Calculated properties

r2SCAN predicts that TiNbSb (space group I4/mmm) has a bulk modulus B0 of 111 GPa.
r2SCAN predicts that Sr2LaIrO6 (space group C2/m) has a dE_g/dP of -9.6 meV/GPa, a calculated bandgap volume deformation potential αV of 1.26 eV, a calculated dE_g^dir/d ln V of 1.19 eV, a d ln M/d ln V of 0.20 and a hydrostatic bulk modulus of 131 GPa.